DFT results

Task: estimate the DD-PBE0 on HSE06 geometries result for an Y substitutional on In (Y_In) in cubic indium(III) oxide (charge +1, spin 1/2, on the In site with 6 O at a mean 2.19 Å, about C2 symmetry, nucleus: In with 6 O at 2.12 to 2.23 Å, 4.96 Å from the atom with the most spin, mean of 2 alike).
Answer: CQ(¹¹⁵In) -129 MHz and ∫(ρ↑ − ρ↓) dV over the atom's Voronoi cell 0.000 electrons